[AM05] Ti4Ag7Au [I4mm]: mean density of states in a window of roughly ±0.4 eV centred on E_F = 0.526 states/eV per atom
[r2SCAN] quadruple perovskite Fe4Cu3CdO12, neutral iron-site vacancy (VFe), 40-atom cell: mean density of states in a window of roughly ±0.4 eV centred on E_F = 0.238 states/eV per atom, near-E_F spin polarization = -39.85 %, total spin magnetic moment of the cell = 22.19 μ_B, highest spin moment of any atom = 3.836 μ_B